Simulation summary

We ran rev-vdW-DF2 on bond cleavage in adsorbed SiH$_{3}$F yielding SiH$_{2}$F* + H* on the Mo/Si termination of tetragonal MoSi$_{2}$(110) (remark: not checked against measurements) and found that its reaction energy E$_{rxn}$, non-interacting separate adsorbates is -0.03 eV.
When the reaction Mo(CO)6 → Mo(CO)5* + CO* on bare (110) face of NiAl (supercell area of 0.92 nm²) is calculated with RPBE//r²SCAN+rVV10 (remark: not checked against measurements), the reaction energy from the separated reactants to the adsorbed products, with the surface annealed is 0.02 eV.